CH3CHCH3 adsorbed on the Ni/Si-terminated NiSi(111) surface was studied in rev-vdW-DF2 (remark: this method missed its lab check), where its energy of formation from CH4(g) and H2(g) equals 0.72 eV.
near-interface H interstitial in Si3N4/Si(001) (1.0 Å into the Si from interface 1, bonded to 1 N at charge +1, bonded to 1 Si at charge -1) was studied in r2SCAN (remark: one site in one model; one charge is only metastable; the same calculation in HSE06 missed its lab check), where its Fermi energy relative to the Si VBM at which charge states +1 and 0 are equally stable equals 0.77 eV.
A bromine interstitial defect in cubic molybdenum (Mo) in Im-3m, #229 (alternative low-energy site, Br coordinated by 8 Mo, 1.76 Å from the nearest ideal Mo position) was studied in r2SCAN, where its shortest bromine-molybdenum distance equals 2.28 angstrom.
Within HSE06 (partly with r2SCAN force constants) + T-matrix and Boltzmann transport, F on P's site in zinc-blende BP in F-43m (charge +1, 1 unpaired electron, F relaxed off the site, no free-carrier scattering, 1e20 defects/cm³) (remark: the same calculation in r2SCAN missed its lab check on dopants that give free carriers; leaves out scattering by the defect's spin or reorientation; from a small supercell, whose images affect the defect strongly) is found to have a suppression of the phonon thermal conductivity at 300 K of 75 % and an increase in thermal resistivity at 300 K of 5.5 m K/kW.
tetragonal (P42/nmc) HfO2 co-doped with 6.25 at.% In and 6.25 at.% Nb (cation basis) (zero external stress, random alloy modelled by one Hf28In2Nb2O64 SQS) was studied in r2SCAN+rVV10 (remark: the tetragonal cell is distorted, and is tetragonal only on average), where its mean net Bader charge of In equals 2.02 e, its mean net Bader charge of Hf equals 2.74 e, its mean net Bader charge of Nb equals 2.85 e and its mean net Bader charge of O equals -1.35 e.
Within HSE06, the boron-hydrogen pair (B_Si–H_i) in 4H-carborundum (4H polytype, charge -1, spin 1/2, on the hexagonal site of Si, about C3v symmetry, nucleus: B with 3 C at 1.66 to 1.67 Å and 1 H at 1.71 Å, part of the defect and with the most spin) (remark: in a test radical the isotropic part was over 25% off the all-electron value) is found to have an isotropic ¹¹B hyperfine coupling constant of 51.0 MHz and an A_dip(¹¹B) (A∥ = A_iso + 2A_dip) of 24.2 MHz.
One N2 molecule in glassy Al2O3 (at the migration bottleneck of one model cell, inside a ring containing 5 Al and 5 O, centre 1.66 Å from the nearest atom of the guest-free glass, minimum guest–host distance 2.02 Å (N–Al)) was studied in r2SCAN on r2SCAN+rVV10 geometries (remark: not checked against measurements; a learned potential made the glass; bonds of the glass change; for the intact gas, which may also react with the glass; the gas is partly an ion, which semilocal DFT favours; a lower path may be missing), where its permeation barrier (highest point on the lowest-barrier path through the glass, relative to the free gas) equals 5.38 eV and its energy barrier for diffusion along the easiest path through the glass (highest point minus lowest-energy site) equals 4.31 eV.
Within r2SCAN, Se on Cu's site at the intrinsic stacking fault on (111) in Cu in Fm-3m is found to have a Bader charge of Se at the site nearest the fault plane of -0.54 e, a d_NN(Se), site closest to fault plane of 2.585 angstrom, a QTAIM charge of Se at a site remote from the fault of -0.54 e, a shortest bond length of Se in the bulk-like region away from the fault of 2.584 angstrom and a V_rel (far from the fault) of 7.7 Å3.
Within r2SCAN+rVV10, atomic O adsorbed on α-cristobalite SiO2(101) with 4.9 NH2 per nm² (coverage 0.61 per nm²) (remark: not checked against measurements; the surface is metastable, as it has a lower form; at best metastable, as a reacted form is lower in r2SCAN+rVV10) is found to have an energy of adsorption, negative when adsorption is favorable of -2.05 eV and an adsorption energy per half O2 molecule consumed, free O2 as reference of 0.79 eV.
Within HSE06 ΔSCF on r2SCAN geometries, Ti on Si's site in diamond cubic Si in Fd-3m (charge 0, atom: Si with 3 Si at 2.34 Å and 1 Ti at 2.51 Å, 2.5 Å from the defect) (remark: such values missed their lab check; one k-point can split like atoms by about 0.3 eV; the frozen core may make Si's shifts 10 to 20% too large) is found to have a ΔBE(Si 2p) vs. defect-free bulk of -0.62 eV.
Within CCSD(T)//ωB97X-D3(BJ), the gas-phase dissociative ionization e⁻ + B(OiPr) → B⁺ + OiPr + 2 e⁻ (remark: not checked against measurements) is found to have a thermochemical onset at 0 K of 14.52 eV.
Within ωB97M-V//PBE0-D3(BJ), the gas-phase reaction ZrCl4(NH2Me) → ZrCl4 + MeNH2 (remark: not checked against measurements) is found to have a bond strength as the dissociation enthalpy at T = 298 K of 106.6 kJ/mol, a ΔG_rxn at 298 K and 1 bar of 62 kJ/mol, a ΔG_rxn at 500 K and 1 bar of 31 kJ/mol and a ΔG_rxn at 700 K and 1 bar of 1 kJ/mol.